First-principles data

GeSi₅ (space group P3m1)
functional: GFN1-xTB (tight binding)
volume: 22 Å³/atom